DFT results

We ran r2SCAN on L12 TaCo3 and found that its DOS near EF (about ±0.2 eV) is 0.690 states/eV per atom and its avg. Fermi velocity vF is 3.000 10⁵ m/s.
When CaCdAl4 in F-43m is calculated with PET-OMAD-S (machine-learned potential), the softest optical mode frequency at q = 0 (negative if unstable) is 63.41 cm-1.
We ran r2SCAN+D3(BJ)-ATM on CaYCuS3 in C2/m and found that its volume per atom is 21 Å³ per atom.
When Y2PdAg in Amm2 is calculated with PBEsol, the volume per atom is 23 Å³ per atom.
We ran PBEsol on LaPtAu2 in I4/mmm (remark: without LO-TO splitting) and found that its ω_max(Γ) is 152 cm-1.
When Sc4N3 in I4/mmm is calculated with SevenNet-0 (machine-learned potential), the bulk elastic modulus is 163 GPa.
When TeCl3 in Cm is calculated with optB88-vdW, the theoretical band gap is 2.1 eV.
When GaAl3N3P in Cm (-1.5% biaxial strain in the (010) plane) is calculated with r2SCAN (remark: without LO-TO splitting), the ω_max(Γ) is 679 cm-1.